Calculated properties

amorphous In66Ga26Sn8 oxide was studied in r2SCAN+rVV10 (remark: a learned potential made the glass), where its density equals 6.506 g cm⁻³, its elastic modulus equals 106 GPa, its ⟨CN_cation⟩ equals 5.45, its mean nearest-neighbour bond distance equals 2.094 Å and its ΔEf equals -1.84 eV atom⁻¹.

amorphous Si73Al27 oxide was studied in r2SCAN+rVV10 (remark: a learned potential made the glass), where its density equals 2.392 g cm⁻³, its elastic modulus equals 75.9 GPa, its ⟨CN_cation⟩ equals 4.02, its mean nearest-neighbour bond distance equals 1.658 Å and its ΔEf equals -3.00 eV atom⁻¹.

57.7Ta2O5–29.3ZrO2–4.9Al2O3–8.1SiO2 glass (mol%) was studied in r2SCAN+rVV10 (remark: a learned potential made the glass), where its density equals 6.772 g cm⁻³, its elastic modulus equals 101 GPa, its ⟨CN_cation⟩ equals 5.61, its mean nearest-neighbour bond distance equals 1.973 Å and its ΔEf equals -3.12 eV atom⁻¹.

Within a learned potential, non-crystalline silicon titanium oxynitride (Ti/(Si+Ti) = 0.06, N/(N+O) = 0.09) is found to have a density of 2.335 g cm⁻³, an atomic density (N) of 68.81 atoms/nm³ and a ⟨CN_cation⟩ of 4.015.